First-principles data

La2 Mg1 Pt2 (Immm) by SevenNet-0 (machine-learned potential) (remark: doubtful: it relaxed to a cell whose proportions differ from the given one's by over 8%) → wavenumber of the lowest-lying optical phonon at the Brillouin zone centre (negative if imaginary) 49.43 cm^-1
Ca1 Mn1 O8 Se2 (C2/m) by DFT-r2SCAN → wavenumber of the lowest-lying optical phonon at the Brillouin zone centre (negative if imaginary) 46.33 cm^-1
Hf1 Mo1 S8 Sn2 (C2/m), (010) in-plane biaxial strain of +0.75% by DFT-r2SCAN → wavenumber of the lowest-lying optical phonon at the Brillouin zone centre (negative if imaginary) -91.78 cm^-1
FeSi-type PdAl by MEAM (force field) → wavenumber of the lowest-lying optical phonon at the Brillouin zone centre (negative if imaginary) 92.67 cm^-1
Hf2 Se2 Te4 Zr1 (P3m1), +0.8% [11-20] uniaxial strain by r2SCAN+D3(BJ) → wavenumber of the lowest-lying optical phonon at the Brillouin zone centre (negative if imaginary) 16.77 cm^-1
Cu2ZnSiS3Se (Cm) by DFT-PBEsol → wavenumber of the lowest-lying optical phonon at the Brillouin zone centre (negative if imaginary) 75.03 cm^-1
Lu5ScWO12 (P1) by DFT-r2SCAN → wavenumber of the lowest-lying optical phonon at the Brillouin zone centre (negative if imaginary) 83.64 cm^-1, relative permittivity ε_r (electronic contribution, averaged over directions) 4.441, polarization-averaged long-wavelength refractive index 2.107
cinnabar-type HgO, +2.4% [0001] uniaxial strain by MACE-MPA-0+D3(BJ) (machine-learned potential) → wavenumber of the lowest-lying optical phonon at the Brillouin zone centre (negative if imaginary) 41.05 cm^-1